First-principles data

tetragonal Ba2Sr2HfNbTi2O12 (P-4m2) / DFT (r2SCAN) (remark: doubtful: the cell and its end members may not have kept one structure) / ΔH_mix relative to BaSrHfTiO6 (P4/nmm) and BaSrNbTiO6 (P4/nmm) 1.711 meV per atom